Computed values

Formula  Space group  Case  Method  Result
Ga2AlSb3  #119  (001) plane strained biaxially by -1%  MACE-MPA-0 (machine-learned potential)  volume 29.5 Å³ per atom
cubic perovskite BaNbO3  -  -  SCAN  density of states within about 0.2 eV of the Fermi level 0.261 states/eV per atom